Computed values

According to SevenNet-0 (machine-learned potential), a neutral carbon monovacancy (site 2 of 4) in MoSi3C4 (P1) (32-atom cell, μi = μi(pure element)) has a defect formation enthalpy ΔHf of 0.98 eV. According to HSE06, a neutral titanium monovacancy (site 2 of 3) in HfTi3O8 (Cm) (36-atom cell, μi = μi(pure element)) has a defect formation enthalpy ΔHf of 16.86 eV. According to WC, a neutral gallium monovacancy (12-fold site) in CaPdGa11 (P-1) (26-atom cell, μi = μi(pure element)) (remark: doubtful: it includes the strain energy of another functional's geometry) has a defect formation enthalpy ΔHf of 0.17 eV. At the HSE06 level, neutral carbon at an interstitial site in Sr3Ca4Zn (P4/mmm) (32-atom cell, μi = μi(pure element)) (remark: doubtful: it includes the strain energy of another functional's geometry) shows a defect formation enthalpy ΔHf of 0.85 eV. According to r2SCAN+D4, a neutral cesium monovacancy in beta-CsBiS2 (32-atom cell, μi = μi(pure element)) has a defect formation enthalpy ΔHf of 3.99 eV. At the HSE06 level, a neutral oxygen monovacancy (site 5 of 8) in Sn3GeO8 (Cm) (36-atom cell, μi = μi(pure element)) shows a defect formation enthalpy ΔHf of 3.87 eV. At the r2SCAN+rVV10 level, a neutral nickel monovacancy in LaScNi2Sn2 (C2/m) (24-atom cell, μi = μi(pure element)) shows a defect formation enthalpy ΔHf of 1.06 eV. At the PBEsol level, a neutral carbon monovacancy (site 3 of 3) in Ti3Mo2Al2C3 (R3m) (40-atom cell, μi = μi(pure element)) shows a defect formation enthalpy ΔHf of 2.42 eV. According to PBEsol, a neutral ruthenium monovacancy (site 1 of 3) in Ti3Ta2NbRu6 (I4mm) (24-atom cell, μi = μi(pure element)) has a defect formation enthalpy ΔHf of 1.79 eV. At the r2SCAN level, a neutral Sn vacancy (site 3 of 3) in Pb4Sn3S4Se3 (Cm) (42-atom cell, from the pure elements) shows a defect formation enthalpy ΔHf of 0.77 eV. At the r2SCAN+D3(BJ) level, a neutral Pd vacancy in IrPdSi (F-43m) (48-atom cell, from the pure elements) shows a defect formation enthalpy ΔHf of 2.24 eV. At the r2SCAN+rVV10 level, a neutral tellurium monovacancy (site 1 of 6) in ScSb5Se3Te6 (P1) (30-atom cell, μi = μi(pure element)) (remark: doubtful: it includes the strain energy of another functional's geometry) shows a defect formation enthalpy ΔHf of 1.69 eV.